[r2SCAN] Ba2Pt5Ga4 (#69), neutral V(Pt) (site 2 of 3), 33-atom cell, chemical potentials of the pure elements: energy of formation = 1.6 eV
[HSE06] Zn3Al2Sn3N8 (#6), neutral V(Al) (site 2 of 2), 32-atom cell, chemical potentials of the pure elements (remark: doubtful: it includes the strain energy of another functional's geometry): energy of formation = 7.4 eV
[PBEsol] In4AlP3As2 (#44), neutral Al(P) (next to 4 In), 30-atom cell, chemical potentials of the pure elements (remark: doubtful: it relaxed to a cell whose proportions differ from the given one's by over 8%): energy of formation = 2.6 eV
[PET-OMat-S (machine-learned potential)] Zr3PtNi2Zn3 (#157), neutral V(Ni), 27-atom cell, chemical potentials of the pure elements: energy of formation = 1.7 eV
[r2SCAN+D3(BJ)] ZrTiSnS6 (#156), neutral V(Ti), 36-atom cell, chemical potentials of the pure elements: energy of formation = 8.2 eV
[LDA] In2GaN3 (#157), neutral V(In) (site 2 of 2), 36-atom cell, chemical potentials of the pure elements (remark: doubtful: it includes the strain energy of another functional's geometry): energy of formation = 6.4 eV
[PBEsol] Ru5Si3 (P63/mcm), neutral H interstitial, 32-atom cell, Ru-rich: energy of formation = -0.2 eV
[PBEsol] La2SnGe2 (P4/mbm), neutral Sn vacancy, 30-atom cell, from the pure elements: energy of formation = 1.4 eV